Calculated properties

| formula | space group | method | shear modulus (Hill average) [GPa] | Young's modulus (Hill average) [GPa] | elastic constant C11 [GPa] | elastic constant C12 [GPa] | elastic constant C13 [GPa] | elastic constant C33 [GPa] |
|---|---|---|---|---|---|---|---|---|
| YLuTaAsO₈ | I4̄m2 | PET-OMAD-S (machine-learned potential) | 39.68 | 107.0 | 190.7 | 55.83 | 82.79 | 260.2 |